Computed values

Task: estimate the r²SCAN result for Al4CuO8Zn [F-43m, #216] (remark: doubtful: it includes the strain energy of another functional's geometry).
Answer: alloy formation enthalpy from the I41/amd parent compounds CuAl2O4 and ZnAl2O4 2.655 meV atom⁻¹